DFT results

Formula  Case  Theory  Remark  Result
AlMe2Cl adsorbed on AlN(0001), with NH2 on three in four of the top Al atoms and NH3 on the rest  coverage 1.00 per nm², intact  HSE06-D3//r2SCAN+rVV10  not checked against measurements; the slab has an unscreened polarization field  adsorption energy (against half a free [AlMe2Cl]2 molecule) -0.76 eV
Me2AlCl on Ge(111) whose top Ge atoms each carry one H  coverage 0.80 per nm², intact  ωB97M-V//r2SCAN+rVV10  not checked against measurements  adsorption energy (against half a free [AlMe2Cl]2 molecule) 0.18 eV
AlMe2Cl adsorbed on bare anatase TiO2(101)  coverage 0.86 per nm², intact  r2SCAN+rVV10  not checked against measurements  adsorption energy (against half a free [AlMe2Cl]2 molecule) -1.41 eV
AlMe2Cl adsorbed on α-cristobalite SiO2(101) with 4.9 Si-H per nm²  coverage 0.61 per nm², intact  RPBE-D3//r2SCAN+rVV10  not checked against measurements  adsorption energy (against half a free [AlMe2Cl]2 molecule) 0.04 eV
AlMe2Cl adsorbed on GaN(0001), with NH2 on three in four of the top Ga atoms and NH3 on the rest  coverage 0.95 per nm², intact  rev-vdW-DF2//r2SCAN+rVV10  not checked against measurements; the slab has an unscreened polarization field  adsorption energy (against half a free [AlMe2Cl]2 molecule) -0.51 eV
AlMe2Cl adsorbed on β-Si3N4(10-10) with 4.5 NH2 and 4.5 NH per nm²  coverage 0.76 per nm², intact  HSE06-D3//r2SCAN+rVV10  not checked against measurements  adsorption energy (against half a free [AlMe2Cl]2 molecule) -1.38 eV
trimethylaluminum (TMA) adsorbed on clean GaSb(110)  coverage 0.63 per nm², intact  ωB97M-V//r2SCAN+rVV10  the same calculation in r2SCAN+rVV10 missed its lab check  adsorption energy (against half a free Al2Me6 molecule) -0.58 eV
one H2O molecule on free-standing monolayer h-BN with a divacancy  -  rev-vdW-DF2 on r2SCAN+rVV10 geometries  r2SCAN+rVV10 missed its lab check on the few such cases measured; the molecule can also react with the sheet  adsorption energy (in its physisorption well, negative if bound) -0.215 eV